Simulation summary

formula & symmetry & case & method & remark & surface energy σ [J/m²] \\
\hline
IrRhSe3 & R3c, no. 161 & (01-12) slab & r2SCAN+rVV10 & - & 0.9 \\
NF3 & P-3, no. 147 & (01-12) slab & r2SCAN+rVV10 & - & 0.1 \\
La2BeSiO6 & Fm-3m & (211) surface & r2SCAN & - & 1.0 \\
SnGa2ZnIr2RuGe & Pnn2, no. 34 & (001) slab & r2SCAN & - & 1.7 \\
InScO3 & R-3, no. 148 & (10-17) slab & r2SCAN & - & 1.5 \\
Be2NiO3 & P42/mmc & (100) surface, no spin & r2SCAN & may be polar & 1.9 \\
B2 GaCo & - & (110) slab & r2SCAN & - & 1.6 \\
Zn2NiTi3O9 & P-3 & (10-14) surface & r2SCAN & - & 1.0 \\
NiCuAl3Ge & R3m & (0001) surface, no spin & r2SCAN & - & 1.2 \\
GaNb12Ge3 & Fm-3, no. 202 & (211) slab & r2SCAN & - & 2.0 \\
Al2Ga3As5 & C2, no. 5 & (42-3) slab & r2SCAN & - & 0.8 \\
Ta6Zn7 & R-3m & (01-12) surface & r2SCAN & - & 2.4 \\
BiLu & P-6m2, no. 187 & (30-31) slab & r2SCAN & perhaps lowered by a distortion & 0.7 \\
TiMnBi2O6 & R3, no. 146 & (2-1-13) slab & r2SCAN+U & - & 0.8 \\
AlZnNOF6 & Pnma, no. 62 & (010) slab & r2SCAN+rVV10 & - & 0.7 \\
PdPo & P63/mmc, no. 194 & (11-20) slab & r2SCAN & - & 0.6 \\
PbBrCl & Pnma, no. 62 & (101) slab & r2SCAN & - & 0.2 \\
Sn2TlBr5 & Pna21, no. 33 & (001) slab & r2SCAN+rVV10 & - & 0.2 \\
NOPF6 & P21, no. 4 & (11-1) slab & r2SCAN+rVV10 & - & 0.2 \\
Hf3NiSe6 & P63cm, no. 185 & (11-23) slab, nonmagnetic calculation & r2SCAN+rVV10 & - & 0.8 \\
SnSc2SbTe2 & P-4m2, no. 115 & (101) slab & r2SCAN+rVV10 & - & 0.6 \\
Ca4BaGe2N6 & C2/m, no. 12 & (001) slab & r2SCAN & - & 1.0 \\
GeWO4 & P213, no. 198 & (211) slab & r2SCAN+U & - & 0.2 \\
GaKCs2OS2 & P21/c, no. 14 & (110) slab & r2SCAN & - & 0.2 \\